Formula & Case & Theory & Theoretical band gap [eV] \\
\hline
CaTi2O4-type magnesium aluminate & under uniaxial strain of +0.75% in the [100] direction & hybrid DFT (HSE06) & 7.09 \\